Simulation summary

1. nickel monoaluminide (NiAl) [Pm-3m, cubic], vacancy-assisted magnesium migration, substitutional on the Al site, paired with V_Al: r²SCAN (remark: not checked against measurements) solute–vacancy binding energy (positive = attractive) 0.11 eV
2. zirconium(III) nitride (ZrN) [Fm-3m, cubic], vacancy-assisted molybdenum migration, substitutional on the Zr site, paired with V_Zr: optB86b-vdW on r2SCAN geometries (remark: not checked against measurements) solute–vacancy binding energy (positive = attractive) 0.17 eV
3. copper dialuminide (CuAl2) [I4/mcm, tetragonal], vacancy-assisted palladium migration, substitutional on the Al site, paired with V_Al: optB86b-vdW on r2SCAN geometries (remark: not checked against measurements) solute–vacancy binding energy (positive = attractive) 0.14 eV
4. RuAl [Pm-3m], Fe migration by the vacancy mechanism, on Ru's site, paired with a vacancy of Ru: RPBE on r2SCAN geometries (remark: not checked against measurements) solute–vacancy binding energy (positive = attractive) 0.05 eV